Calculated properties

According to r2SCAN+rVV10, triclinic niobium trisulphide has an average volume per atom of 19.3 Å^3/atom.

According to r2SCAN+rVV10, hexagonal AcBr$_{2}$F (space group P6$_{3}$/mmc) has an average volume per atom of 28.8 Å^3/atom.

According to r2SCAN+rVV10, rhombohedral I$_{2}$PY$_{2}$ (space group R-3m) has an average volume per atom of 30.5 Å^3/atom.

According to r2SCAN, orthorhombic CoGe$_{3}$Lu (space group Cmmm) has an average volume per atom of 17.3 Å^3/atom.